Computed values

When a defect pair of As on the N site and Fe on the Ga site in wurtzite GaN (charge 0, spin 5/2, about C3v symmetry, nucleus: Ga with 4 N at 1.93 to 1.97 Å, 2.89 Å from the atom with the most spin, mean of 3 alike) is calculated with r²SCAN on HSE06 geometries (remark: the isotropic part lacks core polarization; in a test radical the isotropic part was over 25% off the all-electron value), the isotropic hyperfine parameter a(⁶⁹Ga) is 5.93 MHz and the dipolar hyperfine coupling T(⁶⁹Ga) (A∥ = A_iso + 2T) is 0.81 MHz.